DFT results

When the (101) surface of L10 TiGa [P4/mmm] (slab: large) is calculated with DFT (r2SCAN), the DFT-r2SCAN adsorption energy of atomic fluorine is -2.396 eV.

We ran DFT (r2SCAN) on D019 YAl3 [P63/mmc] and found that its DFT-r2SCAN adsorption energy of atomic fluorine is -2.06 eV.

We ran DFT (r2SCAN) on a (10-1) slab of monoclinic copper manganese telluride (Cu2MnTe3) [P21/m] and found that its DFT-r2SCAN adsorption energy of atomic fluorine is 1.096 eV.

We ran DFT (r2SCAN) on the (01-12) surface of Al2Ti5N3 [R-3m] and found that its DFT-r2SCAN adsorption energy of atomic fluorine is -2.28 eV.